Computed values

## dolomite-type BaSnB2O6
r2SCAN, of the electrons alone, at long wavelengths results
refraction index: 1.745
birefringence Δn: 0.102

## MgNa2KP (P4/nmm, no. 129)
r2SCAN+rVV10 results
minimum plasma frequency over polarization directions: 0.41 eV
solar-weighted absorptance of a planar surface: 49 %
plasmonic quality factor −ε1/ε2 at 633 nm: 1.70
reflectivity at 633 nm: 37 %
daylight transmittance at a film thickness of 10 nm: 81 %
reflectance difference between polarizations at 633 nm: 70 points